{"compound": "Bi₂Se₃", "system": "2D form", "method": "r2SCAN+D3(BJ)", "electron affinity [eV]": 5.0}
{"compound": "HfO₂", "system": "2D form", "method": "HSE06@PBE", "electron affinity [eV]": 2.7}
{"compound": "HfNBr", "system": "2D form", "method": "DFT (PBE)", "electron affinity [eV]": 4.0}
{"compound": "Ge2PBr", "system": "sheet, -2% biaxial strain in its plane", "method": "optB88-vdW", "electron affinity [eV]": 4.4}
{"compound": "SnPtS2Se2", "system": "sheet, +1% uniaxial strain in its plane, at right angles to a shortest lattice vector", "method": "DFT (PBEsol)", "remark": "doubtful", "electron affinity [eV]": 4.6}
{"compound": "As₂Te₃", "system": "2D form", "method": "DFT (PBEsol)", "electron affinity [eV]": 4.1}
{"compound": "MoWO₆", "system": "2D form", "method": "DFT (r2SCAN)", "remark": "doubtful", "electron affinity [eV]": 7.3}
{"compound": "LaOBiS₂", "system": "2D form, +3% biaxial strain in its plane", "method": "r2SCAN+rVV10", "electron affinity [eV]": 4.4}
{"compound": "Zr₂SSe₃", "system": "2D form", "method": "rev-vdW-DF2", "electron affinity [eV]": 5.2}
{"compound": "YSb₃Te₆", "system": "2D form", "method": "DFT (PBEsol)", "remark": "doubtful", "electron affinity [eV]": 4.5}
{"compound": "MoSe₂", "system": "2D form, on the lattice of MoS2", "method": "revPBE+SOC", "electron affinity [eV]": 3.6}
{"compound": "GaTlTe₂", "system": "2D form, +1.5% uniaxial strain in its plane, at right angles to a shortest lattice vector, other dimensions held", "method": "HSE06@PBE", "remark": "doubtful", "electron affinity [eV]": 3.9}
{"compound": "MoWTe₄", "system": "2D form", "method": "PBE0@PBE", "electron affinity [eV]": 3.0}
{"compound": "Sn₂TiZrS₈", "system": "2D form, +3% biaxial strain in its plane", "method": "DFT (LDA)", "electron affinity [eV]": 6.6}
{"compound": "PtZrS₄", "system": "2D form, +2% uniaxial strain in its plane, at right angles to a shortest lattice vector, other dimensions held", "method": "DFT (LDA)", "electron affinity [eV]": 5.5}
{"compound": "GeBi₂Se₂Te₂", "system": "2D form", "method": "DFT (PBEsol)", "electron affinity [eV]": 5.0}
{"compound": "ZrHfS₄", "system": "2D form", "method": "DFT (r2SCAN)", "electron affinity [eV]": 5.2}
{"compound": "Mo₃S₄Te₂", "system": "2D form, +1.6% uniaxial strain along a shortest lattice vector", "method": "PBE0@PBE", "remark": "doubtful", "electron affinity [eV]": 2.7}
{"compound": "SnSSe", "system": "2D form", "method": "DFT (PBE)", "remark": "doubtful", "electron affinity [eV]": 5.8}
{"compound": "AuBr", "system": "2D form, -1% biaxial strain in its plane", "method": "PBE0@PBE", "electron affinity [eV]": 2.6}
{"compound": "CrVCl₆", "system": "2D form, +1% uniaxial strain in its plane, at right angles to a shortest lattice vector", "method": "DFT (r2SCAN)", "electron affinity [eV]": 5.8}
{"compound": "GaSe", "system": "2D form, +0.5% uniaxial strain along a shortest lattice vector", "method": "DFT (r2SCAN)", "electron affinity [eV]": 3.6}
{"compound": "Sb2STe2", "system": "sheet, +1.5% biaxial strain in its plane", "method": "PBE+D3", "remark": "doubtful: the k-points may have missed a band edge, or a crossing of bands", "electron affinity [eV]": 5.5}
{"compound": "WSSe", "system": "sheet", "method": "DFT (r2SCAN)", "electron affinity [eV]": 3.7}
{"compound": "GaSBr", "system": "sheet, +0.5% biaxial strain in its plane", "method": "DFT (PBEsol)", "electron affinity [eV]": 4.9}
{"compound": "Sb6STe8", "system": "sheet, +2.4% biaxial strain in its plane", "method": "DFT (PBE)", "electron affinity [eV]": 4.6}
{"compound": "GaS", "system": "2D form", "method": "DFT (r2SCAN)", "electron affinity [eV]": 3.7}
{"compound": "ScAsSe2Te", "system": "sheet", "method": "DFT (r2SCAN)", "remark": "doubtful", "electron affinity [eV]": 5.3}
{"compound": "BiNaCl₄", "system": "2D form", "method": "DFT (LDA)", "electron affinity [eV]": 5.0}
{"compound": "Al₂SeS", "system": "2D form, +3% biaxial strain in its plane", "method": "DFT (r2SCAN)", "electron affinity [eV]": 3.9}
{"compound": "Bi₂AsSb₃Se₄Te₅", "system": "2D form, +2.4% uniaxial strain along a shortest lattice vector", "method": "HSE06@PBE", "remark": "doubtful", "electron affinity [eV]": 4.4}
{"compound": "ScBiTe₃", "system": "2D form", "method": "r2SCAN+D3(BJ)", "remark": "doubtful", "electron affinity [eV]": 3.4}